Simulation summary

chalcopyrite copper gallium telluride, temperature: 300, carriers: holes, doping: 19 / AMSET in r²SCAN with spin-orbit coupling / μ<sub>p</sub> at 300 K from AMSET 267 cm²/(V s) / p-type Seebeck coefficient S (10¹⁹ cm⁻³, 300 K, AMSET) 258 μV K⁻¹ / AMSET power factor S²σ at optimal hole doping at 300 K 25.0 μW/(cm K²) [measured: hole mobility = 50 cm²/(V s) (1e+18 carriers per cm³, 298 K, p-type)]